DFT results

MnSrSbF (P4/nmm), +1.5% uniaxial strain along [001]
functional: DFT (PBEsol)
maximum spin magnetic moment on a single atom: 3.512 μB
energy relative to the unstrained structure: 0.481 meV/atom
σ (uniaxial, tension positive): 0.561 GPa

TaNbMoSi6 (P2)
functional: PET-OMat-S (machine-learned potential)
formation energy per atom: -0.48 eV atom⁻¹

BiInCs₂F₆ (Fm-3m)
functional: PBEsol+D3(BJ)
cell volume per atom: 21.8 Å3/atom

NbMo (P4/mmm)
functional: PET-OMat-S (machine-learned potential)
lowest zone-centre optic mode frequency (negative when imaginary): 99.54 cm^-1

Ge₂ZrSiO₆ (Pmm2)
functional: r2SCANh
calculated E_g^dir: 3.330 eV

HP3-SiS₂
functional: optB88-vdW
formation energy per atom: -0.79 eV atom⁻¹
observed: SiS2 (Ibam): formation enthalpy -250.6 kJ/mol (298 K)

GaPSe₄ (I-4), -3.6% biaxial strain in the (001) plane
functional: PET-OMat-S (machine-learned potential)
energy relative to the unstrained structure: 2.916 meV/atom
average in-plane stress (tensile positive): -0.469 GPa

SnSiGe₂ (P-4m2)
functional: optB88-vdW
remark: doubtful: differences from other cells or methods may come from unequal k-meshes, smearings or other settings
bulk modulus K: 56 GPa